Computed values

[transition-state theory on HSE06-D3(BJ)//r²SCAN+rVV10] a-SiO₂ at a surface coverage of 4.1 OH/nm², reaction (O)2GaMe* + H2O → (O)2Ga(OH)* + CH4 (co-reactant's ligand exchange; following O-H* + GaMe3 → O-GaMe2* + CH4 and then O-H* + O-GaMe2* → (O)2GaMe* + CH4; the grafted Ga is bonded to two O of the surface), simulation box cross-sectional area: 1.45 nm2 (remark: r2SCAN+rVV10 missed its lab check on barriers; one patch of a glass that a learned potential made): log10 reaction rate (s⁻¹ per free site, from the gas, 1 Torr, 200 °C) = -5.2, log10 reaction rate (s⁻¹ per free site, from the gas, 1 Torr, 300 °C) = -3.9, log10 reaction rate (s⁻¹ per free site, from the gas, 1 Torr, 400 °C) = -2.9, log10 surface reaction rate constant (s⁻¹, from the adsorbed state, 100 °C) = -8.9, log10 surface reaction rate constant (s⁻¹, from the adsorbed state, 200 °C) = -4.3, log10 surface reaction rate constant (s⁻¹, from the adsorbed state, 300 °C) = -1.3